First-principles data

When PrNi2Sb2 [P4/nmm, #129] is calculated with r2SCAN (remark: 4f levels left out), the calculated electronic band gap is 0.00 eV.

We ran HSE06 on LaAc3O3(O2)3 [C2/m] (no spin) and found that its calculated electronic band gap is 5.03 eV.

We ran HSE06 on ordered Sr0.5Ca0.5O [P4/mmm, #123] and found that its calculated electronic band gap is 4.94 eV.

We ran HSE06 on Ag2HfO3 [P31m, #157] and found that its calculated electronic band gap is 2.17 eV.